DFT results

Compound & System & Theory & Result \\
\hline
bare α-quartz SiO2(0001) surface, its dangling bonds closed by Si–O–Si bridges, with HCl added (3.5 per nm²) & recoil ejection of H from the surface, outward normal impulse on an outermost hydrogen atom bound to 1 surface oxygen atom, recoil energy 5.906 eV, one trajectory in a 1.44 nm² simulation cell at 0 K & r2SCAN molecular dynamics & hydrogen height increase Δh at 1.73 fs 0.53 Å; hydrogen height increase Δh at 4.29 fs 1.03 Å; hydrogen height increase Δh at 9.49 fs 1.55 Å; hydrogen height increase Δh at 16.7 fs 2.07 Å; hydrogen height increase Δh at 23.25 fs 2.52 Å \\
H-passivated Si(111) (initially one H per top-layer Si) with HF added at a coverage of 1.7 nm⁻² & recoil ejection of H from the surface, outward normal impulse on an outermost hydrogen atom bound to 1 surface silicon atom, recoil energy 4.474 eV, one trajectory in a 1.15 nm² simulation cell at 0 K & r2SCAN molecular dynamics & hydrogen height increase Δh at 1.88 fs 0.54 Å; hydrogen height increase Δh at 4.05 fs 1.06 Å; hydrogen height increase Δh at 6.83 fs 1.56 Å; hydrogen height increase Δh at 10.54 fs 2.02 Å; hydrogen height increase Δh at 16 fs 2.52 Å \\